DFT results

| Crystal | Case | Theory | Remark | Result |
|---|---|---|---|---|
| a-InGaZnO4 model prepared by cooling at 270 K/ps | hydroxyl's O at interstitial H (charge +1) | HSE06 ΔSCF on r2SCAN geometries | a learned potential made the glass; without the cell's charged background, about 0.2 eV higher per unit of positive charge; some sites include a lasting rearrangement of the glass | average O 1s chemical shift from the mean oxygen binding energy in the defect-free film (32 sites) 1.60 eV; O 1s core-level binding energy shift relative to the O average in the defect-free film (minimum over 32 sites) 0.33 eV; O 1s core-level binding energy shift relative to the O average in the defect-free film (maximum over 32 sites) 2.53 eV; average O 1s BE shift for the 6 sites with 2 In and 1 Zn nearest neighbors (vs. the O mean in the defect-free film) 1.46 eV; average O 1s BE shift for the 4 sites with 1 In and 1 Ga nearest neighbors (vs. the O mean in the defect-free film) 1.77 eV; ΔEB(O 1s) relative to the O average in the defect-free film (mean of the 6 sites coordinated to 1 In, 1 Ga and 1 Zn) 1.79 eV |
| amorphous In-Zn mixed oxide with a molar In-to-Zn ratio of 1:3 | Zn atom (neighbours O at 1.97, 1.98 and 1.99 Å; H at 1.63 Å; nearest metal Zn at 2.87 Å; 1.63 Å from the defect) at interstitial H (charge -1; as H on metal; nearest metals Zn at 1.6 Å, Zn at 1.7 Å, Zn at 2.6 Å, Zn at 2.6 Å and Zn at 2.8 Å) | LAK ΔSCF on r2SCAN geometries | not checked against measurements; a learned potential made the glass; usually not the lowest form at this charge; includes a lasting rearrangement of the glass; without the cell's charged background, about 0.2 eV higher per unit of positive charge | Zn 2p core-level shift (CLS) from the mean Zn binding energy in the pristine film 0.34 eV |
| surface reaction Rh(CH2CHCH2)2(ads) + H(ads) → Rh(CH2CHCH2)(ads) + CH3CHCH2(ads) on Rh(111) | - | RPBE//rev-vdW-DF2 | this method puts whole depositions too far uphill | ΔEr (each adsorbed species calculated separately) -0.25 eV |
| In-Ga-Zn oxide (amorphous, 1:1:4 metal atomic ratio) | Zn atom (neighbours O at 1.94, 1.97 and 2.00 Å; nearest metal Zn at 2.95 Å; 1.91 Å from the defect) with the most spin in its sphere at an O vacancy (charge +1; the missing O was bonded to 4 Zn; nearest metals Zn at 1.8 Å, Zn at 1.9 Å, Zn at 2.0 Å, Zn at 3.0 Å and Zn at 3.3 Å) | r²SCAN | not checked against measurements; a learned potential made the glass; it may ionize in a larger cell; the isotropic part lacks core polarization; this form is never the stable one in HSE06 | a_iso(⁶⁷Zn) 396 MHz; ⁶⁷Zn hyperfine coupling Axx (smallest-magnitude principal value) 388 MHz; ⁶⁷Zn hyperfine coupling Ayy (intermediate-magnitude principal value) 389 MHz; ⁶⁷Zn HFC tensor principal value of greatest magnitude 412 MHz |